According to SevenNet-0 (machine-learned potential), Cd2AsI [#122] (remark: without LO-TO splitting) has a highest-frequency Γ mode without LO–TO splitting of 215 cm^-1.
At the PET-OMat-S (machine-learned potential) level, LiNi2P2 [#139] (under biaxial strain of +4.5% in the (001) plane, other dimensions fixed) (remark: without LO-TO splitting) shows a highest-frequency Γ mode without LO–TO splitting of 400 cm^-1.
According to HSE06 hybrid DFT, HfZrRuZn [I4/mmm] (remark: without LO-TO splitting) has a highest-frequency Γ mode without LO–TO splitting of 234 cm^-1.
According to r2SCAN meta-GGA, La3AuGa2 [#123] ((001) biaxial strain, ε = -1.5%) (remark: without LO-TO splitting) has a highest-frequency Γ mode without LO–TO splitting of 138 cm^-1.
According to r2SCAN+D4, LaLuCu2O2Se2 [#99] (uniaxially strained by -2.4% along [100]) (remark: without LO-TO splitting) has a highest-frequency Γ mode without LO–TO splitting of 515 cm^-1.
At the HSE06 hybrid DFT level, Cd2Zn3S2Se3 [#160] (under biaxial strain of +2% in the (11-20) plane, other dimensions fixed) (remark: without LO-TO splitting) shows a highest-frequency Γ mode without LO–TO splitting of 306 cm^-1.
According to HSE06 hybrid DFT, Ru5Ga [#65] (keeping the Fe5Ga lattice) (remark: without LO-TO splitting) has a highest-frequency Γ mode without LO–TO splitting of 345 cm^-1.
According to PET-OMat-S (machine-learned potential), Y3Ru2Cd [#123] (remark: without LO-TO splitting) has a highest-frequency Γ mode without LO–TO splitting of 200 cm^-1.